Simulation summary

Crystal; Symmetry; Method; Result
KLi2AcSb2; P-3m1; r²SCAN+rVV10; "V_zz(K) -1.02 ×10²¹ V/m²; η_Q(K) 0.00; magnitude of the K quadrupole coupling constant 1.48 MHz; K NQR frequency ν_NQR (highest line) 0.741 MHz; V_zz(Li) 0.25 ×10²¹ V/m²; η_Q(Li) 0.00"
Sr2Zn3Al4Ge; P-4m2; r2SCAN; "distance between the nearest zinc and aluminum atoms 2.56 Å; distance between the nearest aluminum and germanium atoms 2.61 Å; distance between the nearest strontium and aluminum atoms 3.32 Å"
Ba2(BO3)Cl; P-3m1; r2SCAN; "Ba 5p electron count per atom (filled states) 5.9; mean energy of the filled barium 5p states measured from the valence band edge -11.15 eV; B 2p electron count per atom (filled states) 1.1; mean energy of the filled boron 2p states measured from the valence band edge -3.91 eV; O 2p electron count per atom (filled states) 5.2; mean energy of the filled oxygen 2p states measured from the valence band edge -2.29 eV"
C11H16O2S5; P21; r²SCAN with spin–orbit coupling; "spin splitting of the valence band 6 meV; spin-orbit-induced spin splitting in the conduction band 0.00 meV"